When N occupying the oxygen site in amorphous 4:2:3 In-Ga-Zn oxide (O site originally coordinated by Ga (1.85 Å), Zn (1.87 Å) and In (2.14 Å), EF at the CBM, referenced to ½N₂ and ½O₂) is calculated with HSE06 (relaxed in HSE06) (remark: a learned potential made the glass; not checked against measurements, and a related check on crystals missed; one site in one model), the E_form, charge state +1 is 5.40 eV, the E_form, charge state 0 is 4.64 eV and the E_form, charge state -1 is 3.96 eV.
We ran HSE06 (relaxed in HSE06) on a-Ga-Zn-O (Ga:Zn = 5:1) containing an F_i defect (at a site where it rests at charge -1 as a fluoride ion, with F bonded to Ga at 1.87 Å, Fermi level at the conduction band minimum, against ½F2) (remark: a learned potential made the glass; not checked against measurements; one site in one model) and found that its E_form, charge state -1 is -3.58 eV.
We ran DD-PBE0 on interstitial molecular O₂ in amorphous In₂O₃ (relative to O₂ in the gas phase, Fermi level at the CBM, averaged over positions next to voids) (remark: a learned potential made the glass; not checked against measurements, and a related check on crystals missed; without dispersion) and found that its E_form, charge state 0 is 1.21 eV, its E_form, charge state -1 is 0.57 eV and its E_form, charge state -2 is 0.20 eV.
When CCHCCHO(ads) on Mo(321) is calculated with r2SCAN+rVV10//rev-vdW-DF2 (remark: the same calculation in rev-vdW-DF2 missed its lab check), the E_form (ref. CH₄(g), H₂O(g), H₂(g)) is 3.00 eV.
When CH₃N(CH)CH₃ on the mixed aluminum/nickel-terminated NiAl (110) surface is calculated with rev-vdW-DF2 (remark: this method missed its lab check), the E_form (ref. CH₄(g), NH₃(g), H₂(g)) is 2.92 eV.
When CCHCH₂CCCHC(ads) on Ir(111) is calculated with optB88-vdW//rev-vdW-DF2 (remark: the same calculation in rev-vdW-DF2 missed its lab check), the formation energy (reference species: CH₄(g), H₂(g)) is 7.23 eV.
When N occupying the oxygen site in amorphous 2:3:1 In-Ga-Zn oxide (O site, d(O–Ga) = 1.87, 2.04 Å and d(O–In) = 2.26, 2.41 Å in the defect-free cell, EF = E_CBM, chemical potentials from ½N₂ and ½O₂) is calculated with DD-PBE0 (remark: a learned potential made the glass; not checked against measurements, and a related check on crystals missed; one site in one model; may include the glass's own relaxation), the E_form, charge state +1 is 6.49 eV and the E_form, charge state -1 is 3.11 eV.
We ran HSE06 on a-In-Zn-O (In:Zn = 1:3) containing an F_i defect (site where it relaxes to a fluoride ion in the -1 charge state, F coordinated to Zn (2.02 Å) and In (2.19 Å), Fermi level at the CBM, relative to ½F₂) (remark: a learned potential made the glass; not checked against measurements; one site in one model) and found that its E_form, charge state -1 is -2.82 eV.
We ran optB88-vdW//rev-vdW-DF2 on SiH2 adsorbed on Si-terminated TaSi2(10-12) (remark: the same calculation in rev-vdW-DF2 missed its lab check) and found that its formation energy (reference species: SiH₄(g), H₂(g)) is -0.65 eV.
We ran rev-vdW-DF2 on NH₂ adsorbed on CsCl-type RuSi(110) with Ru/Si termination (remark: this method missed its lab check) and found that its formation energy (reference species: NH₃(g), H₂(g)) is -0.31 eV.
When COOH(ads) on Rh(211) is calculated with optB88-vdW//rev-vdW-DF2 (remark: the same calculation in rev-vdW-DF2 missed its lab check), the E_form (ref. H₂O(g), CH₄(g), H₂(g)) is 0.89 eV.
We ran optB88-vdW//rev-vdW-DF2 on TiBr adsorbed on Si-terminated C54-TiSi2(111) (remark: the same calculation in rev-vdW-DF2 missed its lab check) and found that its ΔEf (vs. Ti(s), HBr(g), H₂(g)) is -2.53 eV.
We ran HISS on the F dopant at the O site of amorphous In-Zn-O with cation ratio In:Zn = 1:2 (at an O site originally bonded to Zn at 2.02 Å, In at 2.09 Å, In at 2.13 Å, Zn at 2.22 Å, Fermi level at the conduction band minimum, against ½F2 and ½O2) (remark: a learned potential made the glass; not checked against measurements; one site in one model; may include the glass's own relaxation; the ion has left its site, so it's more like an interstitial near a neutral vacancy) and found that its E_form, charge state -1 is -0.57 eV.
When adsorbed CH₃C(CH)NH on Si-terminated CoSi₂(111) is calculated with r2SCAN+rVV10//rev-vdW-DF2 (remark: the same calculation in rev-vdW-DF2 missed its lab check), the E_form (ref. CH₄(g), NH₃(g), H₂(g)) is 2.27 eV.
When Al(CH₃)₂/θ-CuAl₂(001) (Al termination, N precoverage 10.9 nm⁻²) (surface cell area 1.46 nm²) is calculated with optB88-vdW//rev-vdW-DF2 (remark: the same calculation in rev-vdW-DF2 missed its lab check on clean surfaces; the surface itself rearranges; may include a further rebuilding of the surface), the ΔEf (vs. Al(s), CH₄(g), H₂(g)) is 0.11 eV and the change in adsorbate binding energy from the clean surface (positive = weakened, negative = strengthened) is -0.55 eV.
When F occupying the oxygen site in amorphous 3:1:2 In-Ga-Zn oxide (O site, original bond lengths 1.80 Å (Ga), 2.07 Å (In), 2.24 Å (In), Fermi energy at the CBM, relative to ½F₂ and ½O₂) is calculated with r2SCAN (remark: a learned potential made the glass; not checked against measurements; one site in one model; in a larger cell the conduction band may take its electrons; the ion has left its site, so it's more like an interstitial near a neutral vacancy), the E_form, charge state -1 is 0.36 eV.
When an interstitial N₂ molecule in a-InGaZnO of composition In:Ga:Zn = 5:1:3 (next to a cavity, relaxed structure at charge 0: N₂ molecule bound to Zn through one N at 2.48 Å, other N not metal-bound, EF at CBM, vs. N₂(g)) is calculated with DD-PBE0 (remark: a learned potential made the glass; not checked against measurements; without dispersion; one site in one model), the E_form, charge state 0 is 1.03 eV.
We ran rev-vdW-DF2 on Mo/N-terminated β-Mo₂N(001) with adsorbed Mo(NH₂)F₆ (remark: this method missed its lab check) and found that its formation energy relative to Mo(s), HF(g), NH₃(g) and H₂(g) is -5.84 eV.
When an interstitial H atom near the interface of Al₂O₃ with GaN(0001) (3.5 Å into the GaN from interface 2, the N face, (000-1), of GaN against Al2O3, bonded to 1 N at charge +1, bonded to 3 Ga at charge -1, Fermi level at the VBM of GaN, against H2 molecules) is calculated with HSE06 (remark: one site in one model; its depth differs with its charge; not checked against measurements), the E_form(q = +1) is -1.34 eV and the E_form(q = -1) is 4.68 eV.
We ran rev-vdW-DF2 on CH₃C(CH)CHC(CH₂)CH₃(ads) on Ru(0001) (remark: this method missed its lab check) and found that its formation energy (reference species: CH₄(g), H₂(g)) is 4.12 eV.
We ran r2SCAN on C_Si near the interface of SiO₂ with the polar (0001) and (000-1) faces of 4H-SiC (1.4 Å into the 4H-SiC from interface 2, the C face, (000-1), of 4H-SiC against SiO2, at a site bonded to 4 C, Fermi level at the VBM of 4H-SiC, against graphite and Si) (remark: one site in one model; includes a wider rearrangement of the stack; not checked against measurements) and found that its E_form(q = +2) is 3.05 eV and its E_form(q = -2) is 9.31 eV.
When BN on the mixed aluminum/cobalt-terminated CoAl (110) surface is calculated with RPBE//rev-vdW-DF2 (remark: the same calculation in rev-vdW-DF2 missed its lab check), the E_form (ref. BH₃(g), NH₃(g), H₂(g)) is -0.44 eV.
We ran HISS on O vacancy in the vicinity of the a-InGa₃Zn₂O₈/a-HfO₂ interface (a-HfO₂ side, 0.2 Å from interface 1, local coordination 2 Hf + 1 In, Fermi level at the valence band maximum of a-InGa₃Zn₂O₈, O₂ molecule reference) (remark: one site in one model; not checked against measurements) and found that its E_form(q = 0) is 4.37 eV.
When a single water molecule introduced into a-InGaZnO₄ (remaining whole or reacting to form two -OH groups) (at a site beside a void where it rests at charge 0 as two hydroxyls, with O bonded to Zn at 2.03 Å, Zn at 2.20 Å, In at 2.29 Å, and O bonded to In at 2.18 Å, In at 2.19 Å, Fermi level at the conduction band minimum, against water vapour) is calculated with DD-PBE0 (remark: a learned potential made the glass; not checked against measurements, and a related check on crystals missed; without dispersion; one site in one model), the E_form, charge state 0 is -1.20 eV.